Calculated properties

compound	case	functional	remark	result
the transition state of the gas-phase ligand exchange RuHF4 + SiH4 → RuH2F3 + SiH3F	doublet path	ωB97X-D3(BJ)	spin-contaminated	imaginary-mode wavenumber (magnitude) 581 cm^-1; r_Ru–Si (extra reactant–reactant bond) 2.92 Å; Mayer bond order (MBO) of the additional Ru–Si bond linking the reactants 0.24; Hirshfeld fragment charge (first reactant) -0.10 e; excess of spin-up over spin-down electrons on the first reactant's atoms 0.94
the transition state of the gas-phase protolysis Ga(CH3)3 + CH3SH → Ga(CH3S)(CH3)2 + CH4	singlet path	ωB97X-D3(BJ)	-	imaginary-mode wavenumber (magnitude) 1264 cm^-1; r_Ga–H (extra reactant–reactant bond) 1.87 Å; Mayer bond order (MBO) of the additional Ga–H bond linking the reactants 0.13; Hirshfeld fragment charge (first reactant) -0.01 e
first-order saddle point on the gas-phase ligand-exchange pathway from MoF5 + SiH2I2 to MoF4I + SiH2FI	via the spin-doublet route	ωB97X-D3(BJ)	-	imaginary-mode wavenumber (magnitude) 141 cm^-1; Hirshfeld fragment charge (first reactant) -0.04 e; excess of spin-up over spin-down electrons on the first reactant's atoms 0.97
the transition state of the gas-phase protolysis WBr5 + CH3CH2OH → W(CH3CH2O)Br4 + HBr	doublet path	ωB97X-D3(BJ)	-	imaginary-mode wavenumber (magnitude) 876 cm^-1; Hirshfeld fragment charge (first reactant) -0.11 e; excess of spin-up over spin-down electrons on the first reactant's atoms 1.00
the transition state of the gas-phase oxidative addition Mo(CH2CHCHCH2)2 + CH3CH2I → Mo(CH2CHCHCH2)2(C2H5)I	singlet path	ωB97X-D3(BJ)	-	imaginary-mode wavenumber (magnitude) 78 cm^-1; Hirshfeld fragment charge (first reactant) -0.27 e
TS1 structure for attack of HF on Sc(OH)2(H2O)-NHSc(OH)2(H2O) (a molecular model of ScN) leading to Sc–N cleavage in water	3 further explicit waters, etchant at 1 mol/L, a path on which the metal first binds the new group; at this point: Sc-F forms	B3LYP-D4/C-PCM	-	abs(ν_imag) 126 cm^-1; length of the forming Sc–F bond 2.729 Å
first-order saddle point on the gas-phase ligand-exchange pathway from GeH3Cl + BH3 to GeH4 + BH2Cl	singlet reaction channel	ωB97X-D3(BJ)	-	imaginary-mode wavenumber (magnitude) 344 cm^-1; r_Ge–B (extra reactant–reactant bond) 2.47 Å; Mayer bond order (MBO) of the additional Ge–B bond linking the reactants 0.23; Hirshfeld fragment charge (first reactant) 0.21 e
the transition state of the gas-phase silylation RuCl4 + SiHCl3 → Ru(SiCl3)Cl3 + HCl	singlet path	ωB97X-D3(BJ)	-	imaginary-mode wavenumber (magnitude) 408 cm^-1; r_Ru–Cl (extra reactant–reactant bond) 2.74 Å; Mayer bond order (MBO) of the additional Ru–Cl bond linking the reactants 0.28; r_Ru–H (extra reactant–reactant bond) 1.60 Å; Mayer bond order (MBO) of the additional Ru–H bond linking the reactants 0.54; Hirshfeld fragment charge (first reactant) -0.26 e